First-principles data

freestanding (001)-oriented monoclinic HfO₂ (P21/c) thin film with a thickness of 6 cation layers, 2×1 cell, bare, doped with 2 N for O and 1 O vacancy per 53 Å² cell, dopants in the outermost cation layer / r2SCAN+rVV10 (remark: not checked against measurements) / mean number of cations bound to N: 4 / avg. bond length (N): 2.140 Å / ⟨q_Bader⟩ of N: -1.70 e / d_min(N–N): 5.15 Å / minimum distance between N and the oxygen vacancy: 3.31 Å / average change in host bond vectors far from the dopant sites: 0.02 Å